First-principles data

| compound | space group | case | functional | remark | result | experiment |
|---|---|---|---|---|---|---|
| cubic NbRuCoGa | F-43m, No. 216 | - | GGA-PBEsol | - | bulk modulus 231 GPa | - |
| NbZn2Ge | P4/mmm | - | MS-B86bl | - | heat of formation -0.15 eV atom⁻¹ | - |
| V2PdCu | P4/mmm | +3% shear strain between [001] and [110] | mBEEF | - | density of states within about 0.2 eV of the Fermi energy 0.806 states/eV per atom; mean carrier speed at the Fermi energy 3.361 10⁵ m/s; ΔE vs. the undeformed cell 4.516 meV per atom; τ 3.701 GPa | - |
| monoclinic InB₂NSb₂ | Cm, No. 8 | - | MS-PBEl | doubtful: it includes the strain energy of another functional's geometry | heat of formation 0.24 eV atom⁻¹ | - |
| MoZrTi2O8 | P422 | - | SCAN | - | net magnetization 0.17 μB/atom | - |
| tetragonal MnNi₃ | I4/mmm, No. 139 | - | GGA-PBEsol | - | density of states within about 0.2 eV of the Fermi energy 1.322 states/eV per atom; degree of spin polarisation around E_F 11.19 %; maximum local spin moment 2.973 Bohr magnetons | MnNi3 (Pm-3m): ordered moment = 3.18 μB (for Mn, ordered alloy, average Mn moment) |
| Al2Ga2STe5 | Cm | - | SevenNet-l3i5 (machine-learned potential) | without LO-TO splitting | highest Γ-point phonon frequency 363 1/cm | - |
| orthorhombic WTi₂Al₃ | Amm2, No. 38 | uniaxially strained by +2.4% along [001], zero transverse strain | SCAN+rVV10 | - | computed energy gap 0.00 eV | - |
| tetragonal Ta₄Rh | I4/m, No. 87 | - | HSE06 hybrid DFT | - | density of states within about 0.2 eV of the Fermi energy 0.523 states/eV per atom | - |
| hexagonal Sc₃Sn₃Si₂ | P-62m, No. 189 | [1-100]–[11-20] shear strain: +5.4% | MGGAC | - | density of states within about 0.2 eV of the Fermi energy 0.421 states/eV per atom | - |
| orthorhombic SnIn₂GeP₄ | Fmm2, No. 42 | - | r2SCAN meta-GGA | - | density of states within about 0.2 eV of the Fermi energy 0.093 states/eV per atom | - |
| Rb2LiBiF6 | Fm-3m | - | r2SCAN meta-GGA | - | heat of formation -2.86 eV atom⁻¹ | - |
| trigonal Fe₈PtNi | P3m1, No. 156 | - | r2SCAN meta-GGA | - | volume per atom 12.5 Å3/atom | - |
| W2Mo | Cmcm | +2.4% biaxial strain in the (001) plane, other dimensions held | r2SCAN meta-GGA | doubtful | ΔE vs. the undeformed cell 37.22 meV per atom | - |
| monoclinic Y₂In₄O₉ | Cm, No. 8 | +2% isotropic strain within the (001) plane | r2SCAN meta-GGA | - | volume per atom 13.1 Å3/atom | - |
| Rh2HgGa | P42/mmc | - | GGA-PBEsol | - | volume per atom 15.0 Å3/atom | - |